| compound | space group | system | theory | unrelaxed separation energy at an opening displacement of 0.15 Å [J m-2] | unrelaxed separation energy at an opening displacement of 0.3 Å [J m-2] | unrelaxed separation energy at an opening displacement of 0.45 Å [J m-2] | unrelaxed separation energy at an opening displacement of 0.6 Å [J m-2] | unrelaxed separation energy at an opening displacement of 0.68 Å [J m-2] | unrelaxed separation energy at an opening displacement of 0.8 Å [J m-2] |
|---|---|---|---|---|---|---|---|---|---|
| Cd | P6_3/mmc, No. 194 | brittle cleavage parallel to the (0001) crystallographic plane, cleaved between atomic layers spaced 2.90 Å apart | r2SCAN meta-GGA | 0.012 | 0.042 | 0.083 | 0.128 | 0.154 | 0.192 |